Simulation summary

DFT-HSE06 predicts that a substitutional Si impurity at the Hf site complexed with a substitutional W impurity at the Hf site in monoclinic HfO2 in P21/c (charge -1, spin 1/2, about C1 symmetry, nucleus: Si with 3 O at 1.67 to 1.70 Å, part of the defect, 4.2 Å from the atom with the most spin) (remark: may be spin-contaminated) has a N↑ − N↓ in the atom's Voronoi cell of -0.603 electrons, a site-projected net spin of s character (PAW sphere) of -0.186 electrons, a spin-up minus spin-down p occupation in the atom's PAW sphere of -0.172 electrons and a d-orbital spin population in the atom's PAW sphere of -0.006 electrons.